Simulation summary

r2SCAN run on CmO2 (Fm-3m), Ta substituting for Cm, 1 in 8 (remark: doubtful) finished: density of states within about 0.4 eV of the Fermi energy = 0.487 states/eV per atom, spin polarisation near the Fermi level = 99.99 %
OFR2 run on CuZnCr4S8 (I-4m2, #119), neutral Cu_Cr defect, supercell size: 28 atoms finished: density of states within about 0.4 eV of the Fermi energy = 0.379 states/eV per atom, spin polarisation near the Fermi level = 59.64 %, total magnetization of the cell = 17.18 Bohr magnetons, largest atomic spin magnetic moment = 2.814 Bohr magnetons